DFT results

| formula | space group | case | method | lowest optical phonon at the zone centre (negative if imaginary) [cm⁻¹] |
|---|---|---|---|---|
| sodium lithium barium antimonide (NaLiBa2Sb2) | P-62m, No. 189 | - | PET-OMat-S (machine-learned potential) | 51.95 |
| PdCoSi4 | P4/mmm | +2.25% biaxial strain in the (001) plane | r2SCAN | 143.3 |